Computed values

Crystal & Symmetry & Case & Theory & Remark & Result \\
\hline
ferroelectric Bi$_2$O$_9$SrTa$_2$ & - & Mn$_\text{Bi}$ & r2SCAN & - & Bader charge of the Mn atom (defect charge +4) 2.06 e; Bader charge of the Mn atom (defect charge +3) 2.02 e; Bader charge of the Mn atom (defect charge +1) 1.95 e; Bader charge of the Mn atom (defect charge 0) 1.77 e; Bader charge of the Mn atom (defect charge -1) 1.53 e \\
GaAlSb2 & P-4m2 & interstitial Mn, an ordered alloy & r²SCAN+rVV10 & - & Bader charge of the Mn atom (defect charge +2) 0.85 e; Bader charge of the Mn atom (defect charge +1) 0.66 e; Bader charge of the Mn atom (defect charge 0) 0.54 e \\
Mn interstitial impurity inside a free-standing trigonal-prismatic (2H) MoTe$_2$ monolayer & - & - & HSE06 & such sites, shapes and spins missed their lab check & Bader charge of the Mn atom (charge -1) 0.50 e; distance from the Mn atom to its nearest neighbour, Te (charge -2) 2.65 Å; Bader charge of the Mn atom (charge -2) 0.73 e \\